[r2SCAN on r2SCAN+rVV10 geometries] hydroxylated monoclinic ZrO2(-111) surface (4.5 bridging OH/nm²), C atom (in C2F3O2; bonded to 2 O and C) of reacted CF3COOH (split into C2F3O2 (on Zr) and H (on O)), coverage 0.75 per nm² (remark: other products may be lower): ground-state partial charge on C from Bader analysis = 1.81 e
[RPBE] HI adsorbed at the bare (100) facet of TiN, coverage 0.86 per nm², reacted: split into I (on Ti) and H (on Ti), 1 I-H bond opened (remark: the same calculation in r2SCAN+rVV10 missed its lab check; other products may be lower): reactive chemisorption energy, gas-phase reference (negative = exothermic) = -1.08 eV
[r2SCAN+rVV10] bare Mo(110) surface, reaction MoO2Cl2 → MoO2Cl* + Cl* at a full inhibitor layer of HCOOH (bound by HCOOH → CHO2* + ½ H2; 7.2 per nm²), less one molecule per cell,, 1.54 nm² cell (remark: not checked against measurements): E_TS relative to the separated reactants = -1.38 eV, activation barrier from the adsorbed state = 0.86 eV, reaction energy to the adsorbed products, relative to the separated reactants = -1.40 eV
[rev-vdW-DF2] surface reaction TiBr3(a) → TiBr2(a) + Br(a) on the Si termination of TiSi(210) (unit cell axes b < c < a) (remark: this method puts whole depositions too far uphill): ΔE_r (each adsorbed species calculated separately) = 0.45 eV
[HSE06 (relaxed in HSE06)] one F atom replacing one O atom in amorphous In-Ga-Zn oxide (In:Ga:Zn atomic ratio 3:1:1), at an O site originally bonded to Ga at 1.86 Å, Zn at 2.06 Å, In at 2.34 Å, In at 2.48 Å (remark: a learned potential made the glass; not checked against measurements; one site in one model): energy of the oxygen vacancy filling reaction with half a molecule of F2 (defect charge 0 unfilled and +1 filled, Fermi level at the conduction band minimum, negative if favoured) = -5.03 eV, energy of the oxygen vacancy filling reaction with half a molecule of F2 (defect charge +2 unfilled and +1 filled, Fermi level at the conduction band minimum, negative if favoured) = -3.36 eV
[RPBE ΔSCF on r2SCAN+rVV10 geometries] bare W(110), Ru atom (bonded to 6 C, and to 3 W of the surface) of intact adsorbed Ru(EtCp)2, coverage 0.88 per nm² (remark: its lab check passed, but had no case like this; partly dissociated, with a bond stretched by over 18%; its calibration, in a metal, may not carry over; less sure for a transition metal in a compound): Ru 3d5/2 core-level binding energy relative to E_F (calibrated against one experimental peak) = 279.75 eV
[r2SCAN+rVV10] SiH4 adsorbed on fluorinated anatase TiO2(001), with 4.7 terminal F per nm², coverage 0.78 per nm², intact (remark: the real surface's reconstruction is left out): Bader net charge on the adsorbed molecule or its fragments = 0.02 e, ΔE_vac on adsorption = -0.11 eV
[ωB97M-V//ωB97X-D3(BJ)] gaseous ZrCl4(C2H4), name: tetrachloro(ethylene)zirconium: C 2p contribution to the orbital occupied by the extra electron at the optimized anion geometry = 51 %, Zr 4d contribution to the orbital occupied by the extra electron at the optimized anion geometry = 29 %, Cl 3p contribution to the orbital occupied by the extra electron at the optimized anion geometry = 12 %, excess-electron MO fraction outside the free atoms' occupied AO shells (optimized anion) = 5 %, RMS orbital radius of the additional electron in the relaxed negative ion = 2.0 Å
[r2SCAN-D4//PBE0-D3(BJ)] gas-phase reaction Mo(NEtMe)6 + NH3 → Mo(NH2)(NEtMe)5 + HNEtMe (remark: not checked against measurements): ΔH(298 K) of reaction = 1.1 kJ mol⁻¹
[r2SCAN+rVV10] bare Rh(111), surface Rh atom (bonded to 9 Rh, and to Cl of the adsorbate; 0.1 Å above the adsorbate-free surface's top heavy atom; one of 4 alike) beside intact adsorbed Si2Cl6, coverage 1.01 per nm² (remark: at best metastable, as a reacted form is lower): smallest bond length d(Rh–Rh) = 2.67 Å, longest Rh-Rh bond distance = 2.73 Å, distance from surface Rh to the bonded Cl atom of the adsorbate = 2.51 Å
[RPBE] fluorine at the coincidence-lattice interface of rhodium (111) with the tantalum-terminated (0001) face of WC-type TaN, one solute atom per 1.00 nm², matched at 16:13 surface cells, rotated by 13.9°, TaN strained by 1.5% and 1.5% (remark: not checked against measurements; an idealized interface, with no sites tried inside the TaN): E_seg at the most favorable segregation site, relative to a substitutional site in bulk Rh (negative if bound) = -2.72 eV
[r2SCAN+rVV10] TiSi2O6 in non-crystalline form, reaction Ti-O + H2O → Ti-OH + H-O of one molecule with one Ti-O bond, at one 1.79 Å bond picked as typical, with the attacked Ti bonded to 4 O, and the leaving O to 1 Si and 1 Ti at an angle of 165° to the bond, with the molecule beside it, before it reacts (remark: a learned potential made the glass; other bonds change too): d(Ti–O) between the attacked and leaving atoms = 1.81 Å, distance between the attacked Ti and the O of the molecule = 2.20 Å, distance of the transferred hydrogen atom from the molecule's oxygen atom = 0.98 Å, distance between the leaving-group oxygen and the transferring hydrogen = 2.70 Å
[transition-state theory on ωB97M(2)//PBE0-D3(BJ)] the gas-phase reaction PdCp(allyl) + NH3 → PdCp(NH2) + propene (remark: not checked against measurements; the saddle lies below the separated products; a ground state's spin is unsure; the barrier from the reactants' complex may be much higher): decadic logarithm of the rate per molecule (s⁻¹) at T = 200 °C with 100 Pa of the co-reactant = -9.9, decadic logarithm of the rate per molecule (s⁻¹) at T = 300 °C with 100 Pa of the co-reactant = -7.8, decadic logarithm of the rate per molecule (s⁻¹) at T = 400 °C with 100 Pa of the co-reactant = -6.2
[HSE06 (partly with r2SCAN force constants) + T-matrix and Boltzmann transport] AlN, As-for-Al substitution (As_Al), neutral, 1e20 defects/cm³, averaged over directions (remark: the same calculation in r2SCAN missed its lab check): 300 K lattice thermal conductivity with phonon MFPs boundary-limited to 20 nm = 27.2 W m⁻¹ K⁻¹, 300 K lattice thermal conductivity with phonon MFPs boundary-limited to 100 nm = 52.4 W m⁻¹ K⁻¹, 300 K lattice thermal conductivity with phonon MFPs boundary-limited to 1000 nm = 76.8 W m⁻¹ K⁻¹
[rev-vdW-DF2] Si-terminated PtSi(011) slab (axes b < a < c) carrying adsorbed C2H5: shortest adsorbate-to-substrate C–Si bond distance = 1.89 Å, C–H bond length in the adsorbate = 1.10 Å, r(C–C) within the adsorbate = 1.53 Å
[r2SCAN on HSE06 geometries] ordered Hf0.5Zr0.5O2 in Pc, Cu-for-Hf substitution (Cu_Hf), polar orthorhombic phase, Hf and Zr in alternate (001) planes, charge 0, spin 3/2, about C1 symmetry, nucleus: Hf with 7 O at 2.01 to 2.36 Å, 4.01 Å from the atom with the most spin (remark: a lower, rearranged state exists): ∫(ρ↑ − ρ↓) dV over the atom's Voronoi cell = -0.010 electrons